Simulation summary

DFT-r2SCAN predicts that intermetallic Fe3In (Pmmn) has a crystallographic density Dx of 8.25 g/cm^3, an energy relative to competing phases of 134 meV atom⁻¹, a cohesive energy (E_coh) of 3.96 eV/atom and a D(EF) of 0.52 per eV per atom.